{"compound": "Cs3NbO4", "space_group": "Imm2", "system": "-1.5% biaxial strain in the (001) plane", "method": "r²SCAN", "volume [Å³ per atom]": 26}
{"compound": "Al2GeMn", "space_group": "#194", "system": "cell parameters taken from MnAl2Si", "method": "PBEsol", "mean distance to the nearest neighbour [Å]": 2.444, "mean distance from the Ge site to its 3 nearest neighbours [Å]": 2.292}
{"compound": "C8H14O4", "space_group": "P1", "system": "+1% biaxial strain in the (010) plane, other dimensions held", "method": "r2SCAN0", "calculated band gap [eV]": 7.9}
{"compound": "ZrVCu2Pb4", "space_group": "P4mm", "method": "SOGGA", "volume [Å³ per atom]": 20}